## monoclinic Na$_{2}$Sn$_{3}$ON$_{2}$ in Cm
r2SCAN+rVV10 results
bulk modulus K: 46 GPa

## rhombohedral ZnIn$_{2}$TiO$_{6}$ in R3
r2SCAN+rVV10 results
bulk modulus K: 190 GPa

## Sc5Ir2Ga5 in Immm
DFT-r2SCAN results
bulk modulus K: 111 GPa

## hexagonal K$_{2}$Ba$_{3}$Bi$_{3}$ in P6$_{3}$/mcm
r2SCAN+rVV10 results
bulk modulus K: 23 GPa

## Lu2RuAl in P4/mmm
DFT-r2SCAN results
bulk modulus K: 95 GPa

## rhombohedral KHfTi$_{2}$N$_{4}$ in R3m
DFT-r2SCAN results
bulk modulus K: 169 GPa

## Ba3(AsO4)2 in R-3m
DFT-r2SCAN results
bulk modulus K: 78 GPa

## tetragonal Ni$_{5}$Zn$_{2}$SiB$_{2}$ in P4/mbm
DFT-r2SCAN results
bulk modulus K: 207 GPa

## tetragonal Fe$_{7}$Rh$_{2}$Ga in P4/mmm
DFT-PBEsol results
bulk modulus K: 198 GPa

## monoclinic Au$_{3}$Ge$_{2}$P$_{4}$ in C2/c
DFT-r2SCAN results
bulk modulus K: 89 GPa

## SrSc3O5 in Cmcm
DFT-r2SCAN results
bulk modulus K: 159 GPa

## tetragonal Pt$_{4}$Sn in P4/m
DFT-PBEsol results
bulk modulus K: 241 GPa